Computed values

HfN (hafnium nitride) (Fm-3m), randomly distributed substitutional Ta on Hf sites, 24% of Hf sites, equivalent to 12.0 per 100 total lattice sites
functional: GGA-PBEsol
minimum Ta–Ta nearest-neighbor distance: 2.90 Å
shortest Ta–Hf distance: 3.03 Å
shortest Ta–N distance: 2.17 Å
minimum Hf–Hf nearest-neighbor distance: 3.10 Å
shortest Hf–N distance: 2.17 Å
minimum N–N nearest-neighbor distance: 2.97 Å